Calculated properties

When Bi2O2Se (I4/mmm) (uniaxial strain ∥ [100]: -2.4%, transverse dimensions constant) is calculated with revPBE0, the calculated energy band gap is 1.92 eV. When C3I3N3 (R-3c) (at 4.5 GPa) is calculated with rVV10, the calculated energy band gap is 1.84 eV.